{"compound": "amorphous In-Zn oxide (In:Zn = 1:1)", "system": "O atom (bonded to 3 In and 1 Zn; 3.57 Å from the defect) at interstitial H (charge -1; as a hydroxyl; nearest metals In at 2.7 Å, In at 2.7 Å, In at 2.9 Å, In at 3.1 Å and Zn at 3.1 Å)", "method": "HSE06 on r²SCAN geometries", "remark": "such values missed their lab check; a learned potential made the glass; it may ionize in a larger cell; metals trap two of the electrons, and in HSE06 such forms are almost never as stable as charge +1; includes a lasting rearrangement of the glass", "¹⁷O QCC (C_Q) [MHz]": 2.27}
{"compound": "glassy InGaZnO4", "system": "O atom (bonded to 1 In, 1 Ga and 1 Zn; to 2 In, 1 Ga and 1 Zn without the defect; 3.82 Å from the defect) at an O vacancy holding two H (charge 0; as two H on metals; the missing O was bonded to 1 In, 1 Ga and 1 Zn; nearest metals Ga at 1.8 Å, Zn at 2.2 Å, In at 2.3 Å, Zn at 2.8 Å and Ga at 3.6 Å)", "method": "DFT-r2SCAN", "remark": "such values missed their lab check; a learned potential made the glass; includes a lasting rearrangement of the glass", "¹⁷O QCC (C_Q) [MHz]": -2.50, "quadrupole asymmetry parameter η": 0.28}
{"compound": "amorphous In-Ga-Zn oxide (In:Ga:Zn = 2:1:1)", "system": "O atom (bonded to 2 In and 1 Ga at 1.87 to 2.16 Å), defect-free, quenched sample 5", "method": "DFT-r2SCAN", "remark": "such values missed their lab check; a learned potential made the glass", "¹⁷O QCC (C_Q) [MHz]": 4.51, "quadrupole asymmetry parameter η": 0.61}
{"compound": "a-Ga-Zn-O (cation ratio Ga:Zn = 5:1)", "system": "O atom (bonded to 3 Ga; 2.66 Å from the defect) at an O vacancy holding one H (charge -1; as H on metal; the missing O was bonded to 3 Ga; nearest metals Ga at 1.3 Å, Ga at 2.0 Å, Ga at 2.4 Å, Ga at 3.0 Å and Ga at 3.5 Å)", "method": "DFT-r2SCAN", "remark": "such values missed their lab check; a learned potential made the glass; metals trap two of the electrons, and in HSE06 such forms are almost never as stable as charge +1", "¹⁷O QCC (C_Q) [MHz]": 5.73, "quadrupole asymmetry parameter η": 0.28}